V4Pt (R-3m) / DFT (LDA) / density of states within about 0.2 eV of the Fermi level 1.081 states/eV per atom
ordered Sn0.25Si0.75 (P-3m1), on the lattice of GeSi3 / DFT (LDA) / density of states within about 0.2 eV of the Fermi level 0.110 states/eV per atom